{"compound": "Ca5Au6Ga4", "space_group": "Cm", "method": "r²SCAN", "mean atoms-in-molecules (AIM) charge on Ca [e]": 1.43, "mean atoms-in-molecules (AIM) charge on Au [e]": -1.13, "mean atoms-in-molecules (AIM) charge on Ga [e]": -0.09}
{"compound": "Hf2AlSi", "space_group": "Amm2", "method": "r²SCAN", "mean atoms-in-molecules (AIM) charge on Hf [e]": 1.20, "mean atoms-in-molecules (AIM) charge on Al [e]": -0.01, "mean atoms-in-molecules (AIM) charge on Si [e]": -2.39}
{"compound": "Ca3PdGe3", "space_group": "Cmcm", "method": "r²SCAN", "mean atoms-in-molecules (AIM) charge on Ca [e]": 1.36, "mean atoms-in-molecules (AIM) charge on Pd [e]": -0.81, "mean atoms-in-molecules (AIM) charge on Ge [e]": -1.09}
{"compound": "Y3PdPt2InSn2", "space_group": "Amm2", "method": "r²SCAN", "mean atoms-in-molecules (AIM) charge on Y [e]": 1.74, "mean atoms-in-molecules (AIM) charge on Pd [e]": -1.15, "mean atoms-in-molecules (AIM) charge on Pt [e]": -1.86, "mean atoms-in-molecules (AIM) charge on In [e]": -0.05, "mean atoms-in-molecules (AIM) charge on Sn [e]": -0.14}
{"compound": "Cd2CoBr6", "space_group": "P-31m", "method": "r²SCAN+U+rVV10", "mean atoms-in-molecules (AIM) charge on Cd [e]": 1.08, "mean atoms-in-molecules (AIM) charge on Co [e]": 1.14, "mean atoms-in-molecules (AIM) charge on Br [e]": -0.55}
{"compound": "NbNiAl", "space_group": "Amm2", "method": "r²SCAN", "mean atoms-in-molecules (AIM) charge on Nb [e]": 0.66, "mean atoms-in-molecules (AIM) charge on Ni [e]": -1.59, "mean atoms-in-molecules (AIM) charge on Al [e]": 0.93}
{"compound": "Ce5Al", "space_group": "P6/mmm", "method": "r²SCAN", "mean atoms-in-molecules (AIM) charge on Ce [e]": 0.18, "mean atoms-in-molecules (AIM) charge on Al [e]": -0.92}
{"compound": "Y2MgGeO6", "space_group": "R-3", "method": "r²SCAN", "mean atoms-in-molecules (AIM) charge on Y [e]": 2.24, "mean atoms-in-molecules (AIM) charge on Mg [e]": 1.75, "mean atoms-in-molecules (AIM) charge on Ge [e]": 2.55, "mean atoms-in-molecules (AIM) charge on O [e]": -1.46}
{"compound": "MnCo5", "space_group": "P-62m", "method": "r²SCAN", "mean atoms-in-molecules (AIM) charge on Mn [e]": 0.47, "mean atoms-in-molecules (AIM) charge on Co [e]": -0.09}
{"compound": "antiperovskite Ce3AlN", "space_group": "Pm-3m", "method": "r²SCAN", "mean atoms-in-molecules (AIM) charge on Ce [e]": 1.15, "mean atoms-in-molecules (AIM) charge on Al [e]": -1.65, "mean atoms-in-molecules (AIM) charge on N [e]": -1.79}
{"compound": "Ca2CuAuN", "space_group": "P21/m", "method": "r²SCAN", "mean atoms-in-molecules (AIM) charge on Ca [e]": 1.44, "mean atoms-in-molecules (AIM) charge on Cu [e]": 0.04, "mean atoms-in-molecules (AIM) charge on Au [e]": -1.16, "mean atoms-in-molecules (AIM) charge on N [e]": -1.76}
{"compound": "HoPt2In", "space_group": "P63/mmc", "method": "r²SCAN", "mean atoms-in-molecules (AIM) charge on Ho [e]": 1.74, "mean atoms-in-molecules (AIM) charge on Pt [e]": -1.19, "mean atoms-in-molecules (AIM) charge on In [e]": 0.65}
{"compound": "CsZnAuS2", "space_group": "Cmme", "method": "r²SCAN+rVV10", "mean atoms-in-molecules (AIM) charge on Cs [e]": 0.83, "mean atoms-in-molecules (AIM) charge on Zn [e]": 0.92, "mean atoms-in-molecules (AIM) charge on Au [e]": 0.04, "mean atoms-in-molecules (AIM) charge on S [e]": -0.89}
{"compound": "NdIrH6", "space_group": "R-3m", "method": "r²SCAN", "mean atoms-in-molecules (AIM) charge on Nd [e]": 2.07, "mean atoms-in-molecules (AIM) charge on Ir [e]": -0.02, "mean atoms-in-molecules (AIM) charge on H [e]": -0.34}
{"compound": "NiMn5O12", "space_group": "C2/m", "method": "r²SCAN+U+rVV10", "mean atoms-in-molecules (AIM) charge on Ni [e]": 1.54, "mean atoms-in-molecules (AIM) charge on Mn [e]": 1.99, "mean atoms-in-molecules (AIM) charge on O [e]": -0.96}
{"compound": "CaLa2ScBi4", "space_group": "P2/m", "method": "r²SCAN+rVV10", "mean atoms-in-molecules (AIM) charge on Ca [e]": 1.37, "mean atoms-in-molecules (AIM) charge on La [e]": 1.53, "mean atoms-in-molecules (AIM) charge on Sc [e]": 1.56, "mean atoms-in-molecules (AIM) charge on Bi [e]": -1.50}